Simulation summary

Calculations on a self-supporting film (orientation (001), thickness 0.79 nm) of W2N (space group I4_1/amd) (12 atomic layers, both faces W-terminated and cut 0.14 Å above the next N layer, T = 300 K, current along the more conductive in-plane <100> axis) with PBEsol + non-self-consistent spin-orbit coupling on rescaled r2SCAN geometries (remark: not checked against measurements) yield a ballistic conductance per unit width of 7.49 G₀/nm, a ballistic conductance per unit cross-sectional area of 0.741 ×10¹⁵ S/m², a ballistic conductance per unit area relative to bulk of 0.833 and a conductivity relative to bulk at the same constant relaxation time of 0.845.
With RPBE ΔSCF on r2SCAN+rVV10 geometries, we obtain for an N atom (bonded to 2 H and C, and to Ta of the surface) of intact adsorbed aniline on bare (110)-oriented tantalum surface (surface coverage 0.81 nm⁻²) (remark: its lab check passed, but had no case like this) a N 1s BE (vs. EF, one-point calibration to experiment) of 400.74 eV.
Calculations on an Al atom (bonded to 4 Cl) of intact adsorbed Al2Cl6 on hydroxylated α-Al2O3(0001) (15.3 bridging OH/nm²) (surface coverage 0.73 nm⁻²) with HSE06 ΔSCF on r2SCAN+rVV10 geometries (remark: not checked against measurements; partly dissociated, with a bond stretched by over 18%) yield an Al 2p3/2 binding energy shift relative to Al bonded to 4 Cl in gas-phase Al2Cl6 of -3.91 eV.
With harmonic transition-state theory on rev-vdW-DF2, we obtain for OCFO* → CO2* + F* on Ir(100) (remark: this method missed its lab check on barriers; the saddle is mainly another motion than the bond's breaking) a 200 °C forward rate constant, log10(k/s⁻¹) of 3.1, a 300 °C forward rate constant, log10(k/s⁻¹) of 4.9, a 400 °C forward rate constant, log10(k/s⁻¹) of 6.2 and a log10 of the reverse rate coefficient in s⁻¹ per surface site at 300 °C, for unit coverages of the reacting species of 6.2.